Computed values

r2SCAN predicts that an In atom (bonded to 5 O at 2.08 to 2.31 Å) in amorphous InGaZnO4 (defect-free, quenched sample 1) (remark: such values missed their lab check, which had only other elements; a learned potential made the glass) has a nuclear quadrupole interaction constant C_Q(¹¹⁵In) of -261 MHz and an EFG asymmetry parameter η of 0.56. r2SCAN gives Σ3 (111)[1-10] symmetric tilt grain boundary in fcc Rh a radius of the largest interstitial hole, to the nearest nucleus of 1.90 Å. ωB97M-V//ωB97X-D3(BJ) gives the gas-phase dissociative electron attachment e⁻ + BCl2(dmae) → BCl2 + dmae⁻ (dmae: 2-dimethylaminoethoxo) (remark: not checked against measurements) a thermodynamic threshold (T = 0 K) of 4.71 eV. PBEsol predicts that polar o-HfO₂ with 3.12% of the cations replaced by Si (fully relaxed, single Hf₃₁SiO₆₄ SQS) has a tr(ε^S)/3 (static, relative) of 23.4, a static dielectric constant for E ∥ a (long axis), clamped cell of 20.2, a κ along b (static, fixed strain) of 26.1 and a static k value along the polar c axis at fixed strain of 23.7. r2SCAN on r2SCAN+rVV10 geometries gives an isolated slab with 12 metal-atom layers built from bulk ferroelectric Pca21 HfO₂ in the (100) orientation (polar c axis, bare surfaces) (remark: not checked against measurements) a surface formation energy (mean of both faces) of 1.71 J/m^2, a ΔE_tot w.r.t. the bulk P21/c phase of 285.9 meV per cation, a parent bulk phase energy with the monoclinic (P21/c) bulk set to zero of 61.7 meV per cation and a vacuum-level difference ΔE_vac between the two sides (absolute value) of 0.00 eV. LAK on r2SCAN geometries predicts that an O atom (neighbours Ga at 1.96 Å (which has 4 O), Ga at 2.00 Å (3 O), Ga at 2.11 Å (4 O), Ga at 2.14 Å (5 O); 3.16 Å from the defect) at an O vacancy holding one H (charge 0; as H on metal; the missing O was bonded to 2 Ga and 2 Zn; nearest metals Zn at 1.7 Å, Ga at 2.1 Å, Zn at 2.4 Å, Ga at 2.5 Å and Ga at 3.5 Å) in amorphous oxide of Ga and Zn in the atomic ratio 2:1 (remark: not checked against measurements; a learned potential made the glass; this form is never the stable one in HSE06) has a ¹⁷O isotropic hyperfine coupling constant of -150 MHz, a ¹⁷O hyperfine principal value (smallest in magnitude) of -134 MHz, a ¹⁷O hyperfine coupling Ayy (intermediate-magnitude principal value) of -134 MHz and a principal ¹⁷O HFCC (largest in magnitude) of -181 MHz. r2SCAN+rVV10 gives SiMe3Cl adsorbed on TiN(111), with a full layer of NH in the places of the next N (not dissociated, surface concentration 1.08E14 cm-2) (remark: an idealized termination) a distortion energy of the surface on adsorption of 0.03 eV, an adsorbate contribution to the deformation energy of 0.00 eV, an interaction energy of adsorbate and substrate frozen in their adsorbed geometries of -0.50 eV and a non-local dispersion part of the adsorption energy of -0.35 eV. r2SCAN+rVV10//rev-vdW-DF2 gives CHCCH* dissociation to CHCC* + H* at the (321) surface of molybdenum (remark: not checked against measurements) a reaction energy with each species adsorbed separately of -0.57 eV. HSE06 predicts that oxygen vacancy near the a-Al₂O₃/a-SiO₂ interface (0.5 Å into the amorphous SiO2 from interface 1, total charge +1, reaction: H in the O vacancy → the vacancy + H on a nearby anion) (remark: one path at one site in one model; more than one step, with one saddle converged; the products have a lower arrangement; not checked against measurements) has a reverse barrier of 0.42 eV. B3LYP-D4/C-PCM predicts that TS2 for Si–N bond cleavage in Si(NHSiH₃)₂(OH)–NHSiH₃ (silicon nitride cluster model) by OH⁻ in water (3 further explicit waters, etchant at 1 mol/L, associative path; at this point: H transfer) has a Si–N(leaving group) distance of 1.953 Å and a magnitude of the imaginary frequency ν‡ of 1063 1/cm. transition-state theory on rev-vdW-DF2//r2SCAN+rVV10 (no better than guessing on published processes) predicts that the initial uptake of bis(cyclopentadienyl)dimethylhafnium with no inhibitor on Pt(111) (clean) vs. a-SiO₂ (4.1 OH nm⁻²) (precursor pressure at the surface 10 Pa) (remark: this method missed its lab check on sticking probabilities; first steps on ideal surfaces, not a film's selectivity; one patch of a glass that a learned potential made; the slab has a lower form; this approach missed its lab check on selectivity; uptake on Pt(111) may be too high) has a log10 of the uptake rate ratio of Pt(111) to SiO₂ at 150 °C of 0.0, a log10 of the uptake rate ratio of Pt(111) to SiO₂ at 250 °C of 0.1 and a log10 of the uptake rate ratio of Pt(111) to SiO₂ at 350 °C of 0.4. transition-state theory on HSE06-D3(BJ)//r2SCAN+rVV10 gives the reaction Mo(C6H6)2 → Mo(C6H6)* + C6H6 on hydroxylated monoclinic ZrO₂(-111) with 4.5 bridging OH nm⁻² (10 Pa gas pressure, 1.33 nm² cell) (remark: r2SCAN+rVV10 missed its lab check on sticking probabilities; a lower path may exist; a structure isn't fully relaxed; from a constrained structure, not a true saddle; with estimated vibrations) a log10 of the site-normalised net rate (s⁻¹) at 150 °C, parallel reactions not considered of -15.2, a log10 of the site-normalised net rate (s⁻¹) at 250 °C, parallel reactions not considered of -12.3, a log10 of the site-normalised net rate (s⁻¹) at 350 °C, parallel reactions not considered of -10.3 and a log10 of the site-normalised net rate (s⁻¹) at 450 °C, parallel reactions not considered of -8.9. RPBE-D3//r2SCAN+rVV10 predicts that HF/β-Si₃N₄(10-10) (clean surface) (not dissociated, surface concentration 0.76E14 cm-2) (remark: not checked against measurements; at best metastable, as a reacted form is lower in r2SCAN+rVV10) has an adsorption energy (negative if bound) of -0.48 eV. PBE0-D3(BJ) gives the gas-phase reaction AlH2Me → AlH2 + Me (remark: not checked against measurements) a bond dissociation enthalpy at 298 K of 331.4 kJ mol⁻¹ and a ΔrS(298 K, 1 bar) of 146 J/(mol K). ωB97M-V without VV10//ωB97X-D3(BJ) gives gaseous TaCl3(OMe) (name: trichloro(methoxo)tantalum) (remark: not checked against measurements) an electronic contribution to the mean static polarizability of 15.5 Å3. r2SCAN+rVV10 gives Er-substituted wurtzite GaN (8.33% cation-site substitution) (fully relaxed, single Ga₄₄Er₄N₄₈ SQS) a mass density ρ of 6.491 g/cm³, an effective polar phonon frequency normal to the c axis of 539 1/cm and an ω_eff,∥ of the polar phonons (∥ c) of 502 1/cm.